With DFT-r2SCAN, we obtain for an O atom (bonded to 2 Ga and 1 Zn; 3.71 Å from the defect) at interstitial H (charge +1; as a hydroxyl; nearest metals Ga at 2.5 Å, Zn at 2.5 Å, Zn at 2.9 Å, In at 3.1 Å and In at 3.4 Å) in amorphous InGaZnO4 with a low mass density of 5.24 g cm⁻³ (remark: not checked against measurements; a learned potential made the glass; without the cell's charged background, about 0.2 eV higher per unit of positive charge; with the core hole its sign may differ) an initial-state O 1s binding-energy shift (relative to its element's mean in the defect-free film) of -0.34 eV and an initial-state O 1s binding-energy shift (relative to the same atom without the defect) of 0.15 eV.